Computed values

Pr2O3 (P-3m1) by HSE03 => net moment 0.80 μB per atom
Mn$_5$FeSn$_2$ (Amm2), +2.4% (010) biaxial strain, out-of-plane dimension fixed by PBE => computed band gap 0.00 eV
B3 aluminum phosphide, under 6 GPa by HSE06@PBE => computed band gap 2.20 eV [measured: AlP (F-43m) at ambient pressure: band gap = 2.45 eV (300 K, indirect)]
CrAlF5 (Immm) by RPBE => net moment 0.57 μB per atom
AuSn8Sb (C222) by PBE => volume 28.3 Å³ per atom
LuPt2Si2 (I4/mmm) by PBEsol => density of states within about 0.2 eV of the Fermi level 0.557 states/eV per atom
Li$_2$SnWO$_6$ (R3) by PBE => density 6.365 g/cm³, mean distance to the nearest neighbour 1.959 Å, lattice constant a 5.191 Å, lattice constant c 13.83 Å, mean distance from the Sn site to its 6 nearest neighbours 2.084 Å
indium monosulfide, 2D slab by AM05 => ionization potential 6.32 eV
PbZnSe$_2$ (P3m1) by GLLB-SC => mean electron mass 0.43 electron masses
Mo$_2$S$_3$Te (P3m1), -1.5% uniaxial deformation along [0001] by PET-OMat-S+D3(BJ) (machine-learned potential) => volume 18.7 Å³ per atom
LiPdGa$_2$ (Fm$\bar{3}$m), under 15 GPa by r²SCAN => density of states within about 0.2 eV of the Fermi level 0.208 states/eV per atom, mean Fermi velocity 11.26 10⁵ m/s
CdBe$_4$Se$_5$ (I$\bar{4}$m2) by PBE => elastic Debye temperature 356.9 K